First-principles data

compound; space group; case; theory; remark; total magnetic moment per atom [Bohr magnetons per atom]
chi-WCo3; -; +1.6% biaxial strain in the (10-10) plane, other dimensions held; DFT-HSE06; -; 0.80
Mn2CP2O2; C2/m, monoclinic; -; DFT-HSE06; -; 0.00
MnCoSb3; Cmmm, orthorhombic; -; optPBE-vdW; -; 0.65
RhPd3; Pmmm; -; DFT-PBEsol; doubtful; 0.19
SnB2VO6; R-3, rhombohedral; -1.6% uniaxial strain along [0001]; DFT-HSE06; -; 0.10
W2MnPd9; P4/mmm, tetragonal; -; DFT-r2SCAN; -; 0.60
MnPtFe6; P-6m2; -; PBEsol+SOC; -; 2.48
TaNi7; Fm-3m, cubic; -; optB86b-vdW; -; 0.09
Ba3SrTi4O10; I4/mmm; -; HISS; -; 0.00
Ho2CN2O2; P-3m1, trigonal; at 5 GPa; DFT-HSE06; -; 1.14
TiVCr2N4; Pmmm, orthorhombic; at 4 GPa; LAK; -; 0.69
Sc3Hf2TaCo6; Cmmm; -; AM05+SOC; -; 0.25
MnPd; P4/mmm, tetragonal; +1% biaxial strain in the (001) plane; PBEsol+SOC; not the ground state; 2.19
PbTi2RuO6; Fm-3m, cubic; at 8 GPa; WC; -; 0.40
Tl2CrFCl3; Immm, orthorhombic; -; vdW-DF2; -; 0.57
Ta2MnS2Se4; P3m1, trigonal; spins alternating (10-10) planes; r2SCAN+rVV10; -; 0.00